Computed values

## orthorhombic BeSiN2 (space group Pna21), Cu substituting for Si, 1 in 8
TM results
M<sub>tot</sub> per cell: 3 Bohr magnetons
highest spin moment of any atom: 0.885 Bohr magnetons

## MoPt<sub>3</sub> (space group Pmmm), nickel substitutional on platinum (next to 4 Mo and 8 Pt), with 8.33% nickel
r2SCAN results
unit cell dimension a: 2.758 angstrom
b lattice parameter: 3.946 angstrom
c: 5.493 angstrom
average distance from the dopant site to its 12 nearest neighbors: 2.725 angstrom
volumetric strain based on volume per atom: -1.555 %

## SrCa<sub>2</sub>LaIr (space group P4/mmm), scandium substitutional on strontium, with 16.7% scandium
BLYP results
D(E) averaged from about 0.4 eV below to about 0.4 eV above E<sub>F</sub>: 0.802 states/eV per atom

## Ba2NiP (space group R3m)
HSE06 results
D(E) averaged from about 0.4 eV below to about 0.4 eV above E<sub>F</sub>: 0.357 states/eV per atom

## V<sub>15</sub>Rh (space group Pm-3m), neutral rhodium-on-vanadium antisite (site 2 of 4), Rh-rich case, periodic cell with 32 atoms
optB88-vdW results
remark: doubtful: it includes the strain energy of another functional's geometry
formation energy E<sub>f</sub>: -1.6 eV

## MgZrPd (space group P31m), neutral palladium-on-magnesium antisite, supercell size: 27 atoms, reference: pure elements
mBEEF results
remark: doubtful: it includes the strain energy of another functional's geometry
formation energy E<sub>f</sub>: -0.8 eV

## ScNiF<sub>5</sub> (space group C2/c)
r²SCAN-L results
remark: not the ground state
highest spin moment of any atom: 1.737 Bohr magnetons

## CsGaCl3 (space group P-1)
PBEsol+D3(BJ) results
CBM effective mass: 0.92 m0

## Hf6HgBiPb (space group P-6)
HISS results
cell volume per atom: 22 Å³ per atom

## (10-11) Co<sub>7</sub>Pt<sub>6</sub> surface (space group R-3m), film thickness 12.1 Å
r2SCAN results
magnetic moment per atom: 1.3 Bohr magnetons per atom

## Pd<sub>6</sub>AgBi (space group P4/mmm), neutral silver-on-bismuth antisite, cell size N<sub>atoms</sub> = 32
r²SCAN+SOC results
D(E) averaged from about 0.4 eV below to about 0.4 eV above E<sub>F</sub>: 0.807 states/eV per atom

## Fe<sub>2</sub>Pd<sub>6</sub>Ag (space group C2/m)
EAM (force field) results
incompressibility: 180 GPa